First-principles data

[WC] InAlZnY3 (space group I4/mmm) (remark: doubtful: it includes the strain energy of another functional's geometry): alloy formation enthalpy from the P4/mmm parent compounds Y3ZnAl2 and Y3ZnIn2 = 9.914 meV per atom